## BeCdPb2As4 (space group I-42m)
PBEsol+D3 results
remark: doubtful: it includes the strain energy of another functional's geometry
energy of formation: 0.03 eV/atom